First-principles data

1. CrYKCl₆ (space group C2/c): hybrid DFT (HSE06) calculated energy band gap 3.30 eV
2. type-II clathrate germanium: GW (G0W0@r²SCAN) calculated energy band gap 1.40 eV